First-principles data

Ge2BAs (space group I-42d); r2SCAN meta-GGA; D_calc 5.35 g/cm³; energy relative to competing phases 123 meV per atom; cohesive energy of the solid 4.15 eV per atom
PtPdLi2 (space group R3m); r2SCAN meta-GGA; D_calc 9.60 g/cm³; energy relative to competing phases 4 meV per atom; cohesive energy of the solid 3.76 eV per atom; DOS at the Fermi level 0.29 per eV per atom